{"formula": "perovskite SrHfO3", "case": "(110) film at -2% biaxial strain, space group Pnma", "xc": "r2SCAN+rVV10", "remark": "not checked against measurements", "average Sr bond length [angstrom]": 2.636, "length of the shortest bond to any strontium atom [angstrom]": 2.462, "effective coordination number (ECoN) of Sr": 7.9, "maximum displacement of strontium atoms from their ideal sites [angstrom]": 0.21, "average Hf bond length [angstrom]": 2.066, "length of the shortest bond to any hafnium atom [angstrom]": 2.046}
{"formula": "4-formula-unit SrTiO3 perovskite supercell with 1 Hf substituted for Ti", "case": "stress-free P1 structure", "xc": "r2SCAN+rVV10", "remark": "not checked against measurements; its symmetry isn't settled", "average Sr bond length [angstrom]": 2.739, "length of the shortest bond to any strontium atom [angstrom]": 2.564, "effective coordination number (ECoN) of Sr": 10.8, "maximum displacement of strontium atoms from their ideal sites [angstrom]": 0.11, "average Hf bond length [angstrom]": 2.055, "length of the shortest bond to any hafnium atom [angstrom]": 2.047}